First-principles data

ωB97X-D3(BJ) predicts that the abstraction reaction InCl3 + H → InCl2 + HCl in the gas phase has a net atomic charge of In in the first product by Hirshfeld partitioning of 0.52 e, a r_H–Cl (new bond in product 2) of 1.28 Å and a MBO of the newly formed H–Cl bond in product 2 of 0.99.